DFT results

Calculations on ε1-Cu3Ge in Pmmn (-1.5% uniaxial strain along [001], other dimensions held) with r²SCAN yield a mean distance to the nearest neighbour of 2.552 Å, a shortest distance from Cu to its first shell of neighbours of 2.543 Å and a longest distance from Cu to its first shell of neighbours of 2.635 Å.
With HSE, we obtain for GaZnY2 in P4/mmm, no. 123 (remark: doubtful: it includes the strain energy of another functional's geometry) a formation energy of -0.6 eV per atom.
Calculations on SrLaYAg in P4mm (on the lattice of CaLaYAg) with GGA-PBEsol yield a resistivity from phonons at 300 K (in the basal plane) of 65.02 μΩ cm, a resistivity from phonons at 300 K (along c) of 59.62 μΩ cm, an electron-phonon coupling constant λ of 0.536 and an electrons' mean free path at 300 K of 3.203 nm.
With r²SCAN, we obtain for CuAgRuTa in Pmmm, no. 47 a formation energy of 0.1 eV per atom.
With r²SCAN, we obtain for V2HfO4 in Imma, no. 74 a lowest optical phonon at the zone centre (negative if imaginary) of 35.82 cm⁻¹.
With AFQMC, we obtain for Al2BNP2 in Cm, no. 8 a cohesive energy of 4.858 eV/atom.
Calculations on Cr4TaTi in F-43m, no. 216 with HSE yield a volume of 13 Å³ per atom.
Calculations on MgIn2ZrN4 in I-42m with TM yield a volume of 15 Å³ per atom.
With PET-OMat-S (machine-learned potential), we obtain for PbGeSi6 in Amm2, no. 38 a lowest optical phonon at the zone centre (negative if imaginary) of 36.88 cm⁻¹.
Calculations on AlCdPS in R3m, no. 160 with r²SCAN yield a density of 3.738 g/cm³, a mean distance to the nearest neighbour of 2.367 Å, a lattice constant a of 3.957 Å, a lattice constant c of 19.89 Å and a mean distance from the P site to its 4 nearest neighbours of 2.421 Å.
Calculations on NiZnNbMg in F-43m, no. 216 with HSE yield a density of states within about 0.2 eV of the Fermi level of 0.495 states/eV per atom and a mean Fermi velocity of 4.251 10⁵ m/s.
Calculations on thorium nitride fluoride in R-3m, no. 166 ((0001) biaxial strain, ε = +0.75%) with GGA-PBEsol (remark: without LO-TO splitting) yield a highest zone-center phonon frequency of 564 cm⁻¹.
With HSEsol, we obtain for Hg2Ge2P3Sb in C2, no. 5 a computed band gap of 0.4 eV.
With GGA-PBEsol, we obtain for lanthanum yttrium oxide in R-3, no. 148 a shear modulus (Hill average) of 48.08 GPa, a Young's modulus (Hill average) of 127.8 GPa, an elastic constant C11 of 232.0 GPa, an elastic constant C12 of 127.3 GPa and an elastic constant C13 of 84.13 GPa.
With PET-OMat-S (machine-learned potential), we obtain for Pt3WMo2Nb6 in Immm, no. 71 a shear modulus (Hill average) of 32.81 GPa, a Young's modulus (Hill average) of 93.51 GPa, a Poisson's ratio (Hill average) of 0.425, a longitudinal speed of sound in a polycrystal of 4.519 km/s, a transverse speed of sound in a polycrystal of 1.631 km/s and an elastic Debye temperature of 214.4 K.
With GGA-PBEsol, we obtain for Ga2CdZr in P4/mmm, no. 123 an elastic Debye temperature of 336.1 K.